Calculated properties

| Formula | Symmetry | Functional | Result |
|---|---|---|---|
| SrPtGeSi | Cmcm | r2SCAN | average net Bader charge per Sr atom 1.39 e; average net Bader charge per Pt atom -1.74 e; average net Bader charge per Ge atom -0.55 e; average net Bader charge per Si atom 0.90 e |
| Na3Cr2ZrSe6 | C2/m | r2SCAN | net spin moment 0.58 μB per atom |